Within HSE06, K3Ir2O6 (space group R-3) (remark: doubtful) is found to have a theoretical widest gap near the Fermi level of 0.549 eV.
Within MACE-MPA-0 (machine-learned potential), a neutral Mg-on-S antisite in NaMgSO4F (space group C2/c) (32-atom cell, from the pure elements) is found to have a formation energy of 6.00 eV.
Within r2SCAN, Cl_S (4-fold site) in monoclinic Sc2MnS4 (space group C2/m) (site fraction 1/16) is found to have a lattice constant a of 13.49 Å, a lattice constant b of 3.666 Å, a lattice constant c of 6.417 Å, a mean distance from the doped site to its 4 nearest neighbours of 2.702 Å and a change in volume per atom of -0.250 %.
Within mTASK, Ag_Ca in cubic Ca4Al6O13 (space group I-43m) (site fraction 1/8) is found to have a net spin moment of the cell of 1 μB and a largest spin moment on one atom of 0.398 μB.